Calculated properties

formula; space group; measured; method; result
indium tellurate; P42/mnm; -; HSE06 hybrid DFT; "theoretical Eg^dir 2.45 eV; bandgap calculated with spin–orbit coupling (SOC) 2.46 eV"
AlSiO2N; Cc; -; HSE06 hybrid DFT; theoretical Eg^dir 6.06 eV
calcium monoselenide; P63/mmc; CaSe (NaCl type, Fm-3m): smallest direct gap 4.9 eV (single crystal, 2 K, direct gap at X point); HSE06 hybrid DFT; theoretical Eg^dir 3.52 eV
NaPbLaSn(P2S6)2; P1; -; SCAN; "theoretical Eg^dir 2.62 eV; bandgap calculated with spin–orbit coupling (SOC) 2.46 eV"
Al2Ga4P4S3; Pmn21; -; r2SCANh; "theoretical Eg^dir 2.52 eV; bandgap calculated with spin–orbit coupling (SOC) 2.42 eV; mass density 3.36 g/cm3; signed distance to the hull of all other phases (positive above) 21 meV atom⁻¹"
Be7Zn2HgTe10; P-4m2; -; HSE06 hybrid DFT; theoretical Eg^dir 2.17 eV
aluminium monosulfide; P2/m; -; HSE06 hybrid DFT; theoretical Eg^dir 2.68 eV
CdCa2O2Cl2; C2/m; -; HSE06 hybrid DFT; "theoretical Eg^dir 5.00 eV; mass density 3.47 g/cm3; signed distance to the hull of all other phases (positive above) -2 meV atom⁻¹"
GaInAg2Te2Se2; P1; -; HSE06 hybrid DFT; theoretical Eg^dir 1.07 eV
NaLiCa4Sb2O2; I4/mmm; -; HSE06 hybrid DFT; theoretical Eg^dir 1.13 eV
In5Rb9As8; Ccce; -; HSE06 hybrid DFT; theoretical Eg^dir 1.19 eV
Ga4HgP4Se; R3m; -; HSE06 hybrid DFT; theoretical Eg^dir 1.63 eV